DFT results

Al(acac)I adsorbed on Al/Cu-terminated η2-CuAl(001) (axes b < c < a), acac: acetylacetonate; rev-vdW-DF2; minimum bond length from adsorbed-species aluminum to surface copper 2.36 angstrom; shortest bond between an Al atom of the adsorbate and an Al atom of the surface 2.83 angstrom; minimum bond length from adsorbed-species oxygen to surface aluminum 1.88 angstrom; minimum bond length from adsorbed-species carbon to surface aluminum 2.11 angstrom; d_max(C-C) within the adsorbate 1.52 angstrom; maximum Al-O bond length within the adsorbate 1.86 angstrom
Al(N(CH3)2)Cl2 adsorbed on Al/Cu-terminated θ-CuAl2(101); rev-vdW-DF2; minimum bond length from adsorbed-species aluminum to surface copper 2.41 angstrom; shortest bond between an Al atom of the adsorbate and an Al atom of the surface 2.86 angstrom; minimum bond length from adsorbed-species nitrogen to surface aluminum 1.97 angstrom; Al–N bond length in the adsorbate 2.00 angstrom; C–N bond length in the adsorbate 1.49 angstrom; maximum Al-Cl bond length within the adsorbate 2.16 angstrom